Calculated properties

compound & space group & case & theory & remark & highest stable charge [e] & lowest stable charge [e] \\
\hline
HfZrO$_{4}$ & No. 4 & Al interstitial, chemically ordered alloy & DD-RSH-CAM & a lower state may be missing; a further charge may be stable; this method missed its lab check & 3 & -1 \\